LuZnSn2 (space group P4/nmm)
functional: r2SCAN meta-GGA
a: 4.284 Å
c: 9.697 Å
mass per unit volume: 8.915 g/cm^3
average nearest-neighbor distance ⟨dNN⟩: 2.927 Å
shortest interatomic distance d_min: 2.791 Å

Fe3Al2Si3 (space group P-1), Ta substituting for Al (13-fold site), 1 in 8
functional: r2SCAN meta-GGA
remark: doubtful
a: 4.635 Å
unit cell dimension b: 6.296 Å
c: 7.371 Å
average bond length at the dopant site (13 nearest neighbors): 2.709 Å
per-atom volume change ΔV/V0: 2.093 %

TlGaF6 (space group R-3, #148), Si_Ga center, substitution level 1/4
functional: r2SCAN meta-GGA
a: 5.108 Å
c: 14.15 Å
average bond length at the dopant site (6 nearest neighbors): 1.697 Å
per-atom volume change ΔV/V0: 0.038 %

Sr3Au9Ag2 (space group C2/m, #12)
functional: GGA-PBEsol
a: 14.28 Å
unit cell dimension b: 9.830 Å
c: 4.546 Å

CaCuBi (space group P4/nmm, #129)
functional: r2SCAN meta-GGA
a: 4.579 Å
c: 6.976 Å

ordered W0.5Mo0.5GeSi (space group P4/mmm, #123)
functional: r2SCAN meta-GGA
a: 3.263 Å
c: 8.004 Å
mass per unit volume: 9.378 g/cm^3
average nearest-neighbor distance ⟨dNN⟩: 2.623 Å
shortest interatomic distance d_min: 2.557 Å

Cu2TlInS4 (space group I-4), Sn substituting for Tl, 1 in 4
functional: r2SCAN meta-GGA
a: 5.578 Å
c: 11.20 Å
average bond length at the dopant site (4 nearest neighbors): 2.562 Å
per-atom volume change ΔV/V0: 0.208 %

wurtzite BeO (space group P63mc, #186), Cd_Be center, substitution level 1/18
functional: HSE06 hybrid DFT
a: 2.744 Å
c: 4.457 Å
average bond length at the dopant site (4 nearest neighbors): 2.047 Å
per-atom volume change ΔV/V0: 6.455 %

HfRuCo2B (space group P2/m), Al substituting for B, 1 in 6
functional: GGA-PBEsol
a: 3.894 Å
unit cell dimension b: 3.896 Å
c: 4.097 Å
average bond length at the dopant site (6 nearest neighbors): 2.153 Å
per-atom volume change ΔV/V0: 3.885 %

Mn3Sn (space group P63/mmc, #194), As_Sn center, substitution level 1/6
functional: GGA-PBEsol
a: 5.318 Å
c: 4.228 Å
average bond length at the dopant site (12 nearest neighbors): 2.620 Å
per-atom volume change ΔV/V0: -2.245 %

Ta4Ti3C7 (space group R3m, #160), Hf_Ti center (site 2 of 3), x_Hf = 16.7%
functional: r2SCAN meta-GGA
a: 3.136 Å
c: 53.64 Å
average bond length at the dopant site (6 nearest neighbors): 2.274 Å
per-atom volume change ΔV/V0: 1.460 %

Mg2BiPO6 (space group Cmcm, #63), S_O center (4-fold site), substitution level 1/24
functional: HSE06 hybrid DFT
a: 7.910 Å
unit cell dimension b: 12.15 Å
c: 5.363 Å
average bond length at the dopant site (4 nearest neighbors): 2.453 Å
per-atom volume change ΔV/V0: 4.086 %